DFT results

| compound | case | functional | remark | ¹⁷⁷Hf Fermi contact hyperfine interaction [MHz] | axial part (A∥ − A_iso)/2 of the ¹⁷⁷Hf hyperfine tensor [MHz] |
|---|---|---|---|---|---|
| ferroelectric orthorhombic HfO₂ | Sr_Hf–V_O complex, charge +1, spin 1/2, on the O site with 3 Hf at a mean 2.10 Å, about C1 symmetry, nucleus: Hf with 7 O at 2.09 to 2.24 Å, 3.79 Å from the atom with the most spin | PBEsol on HSE06 geometries | this charge is never the stable one; the electron may be partly the host's own; the isotropic part lacks core polarization | -10.7 | 1.15 |